Computed values

| crystal | symmetry | system | method | remark | average electron effective mass [m0] |
|---|---|---|---|---|---|
| palmierite-type Sr3V2O8 | - | under biaxial strain of +3% in the (0001) plane, other dimensions fixed | DFT (LDA) | - | 1.80 |
| C12H24N2Te2 | P-1 | - | rVV10 | - | 2.77 |
| Sr2AuO2I | R-3m | - | DFT (r2SCAN) | - | 0.62 |
| C22H14N2 | P21/c | at p = 1 GPa | HSE06+D3 | doubtful: the result may have an error that comes from the set-up or the analysis | 1.38 |